Simulation summary

[GGA-PBE] alpha-HGaO2 [Pnma], (010) surface, 4.5 Å film: electron affinity χ = 5.58 eV
[r2SCANh] TaVO5 [P21/m], (010) surface, 7.5 Å film: computed min. direct gap = 2.965 eV
[Stillinger-Weber (force field)] Zn5CdS4TeSe [Cm]: bulk modulus B_0 = 80 GPa
[LDA (VWN)] PbFeRu2 (110) surface [Fm-3m], 11.0 Å slab (remark: doubtful: it includes the strain energy of another functional's geometry): specific surface energy = 1.76 J/m²
[PBE0@PBE] GaS [R3m], sheet, 1 layer: electron affinity χ = 3.19 eV
[GGA-PBEsol] In2Ga3As5 [Cm], Pb substituting for In (site 2 of 2), 1 in 6 (remark: doubtful): energy of substitution = 1.22 eV
[GGA-PBE] Al2InScN4 [Pm]: density = 4.396 g/cm^3, average nearest-neighbor distance = 1.957 Å, unit-cell parameter a = 5.199 Å, lattice parameter b = 3.314 Å, length of lattice vector c = 5.914 Å, angle β between the conventional lattice vectors a and c = 90.15 deg
[r²SCAN] B1 CsBr (001) surface, 3.6 Å slab: electron affinity χ = 0.86 eV